crystal & system & method & remark & W 4f7/2 core-level binding energy relative to E$_F$ (calibrated against one experimental peak) [eV] & W 4f7/2 chemical shift referenced to the substrate's own W 4f7/2 line [eV] \\
\hline
adsorbate-free W (110) facet & surface W atom (bonded to 10 W, and to O of the adsorbate; level with the adsorbate-free surface's top heavy atom; one of 2 alike) beside the adsorbed product of the step OH* → O* + H* (earlier: OH is adsorbed alone), adsorbed at an areal density of 0.88/nm² & PBEsol ΔSCF on r²SCAN+rVV10 geometries & its lab check passed, but had no case like this; the product may have lower forms & 31.31 & -0.08 \\